First-principles data

compound  symmetry  case  theory  remark  result
SiGe  Pmc21, orthorhombic  -  PBE  -  theoretical smallest direct gap 0.681 eV
Ru2CoNiSi8  P2/m, monoclinic  pressurized to 1.5 GPa  PBE  -  longest distance from Si to its first shell of neighbours 2.796 Å; change in volume -0.915 %
BaSrHfZrO6  F-43m, cubic  -  PBE  -  mean electron effective mass 0.50 m_e
B2Te5  I4/m, tetragonal  -  PBEsol  doubtful  mean electronic relative permittivity 18.22; long-wavelength refractive index (mean over directions) 4.269